AlGaN2 (P3m1, No. 156), (11-20) surface plane, 7.9 Å thick layer
functional: PBE
surface energy γ: 1.91 J/m2

In2Ga3AlN6 (Cm, No. 8), neutral native N interstitial, simulation box of 24 atoms
functional: PBEsol
total magnetization of the cell: 1.008 μ_B
largest atomic spin magnetic moment: 0.411 μ_B

In2GaP2As (Imm2, No. 44), (010) surface plane, 6.1 Å thick layer
functional: vdW-DF-C09
electron affinity (EA): 4.39 eV

ZrTiO4 (P21/m), (010) surface, 3.6 Å film
functional: PBEsol
ionization potential (IP): 7.73 eV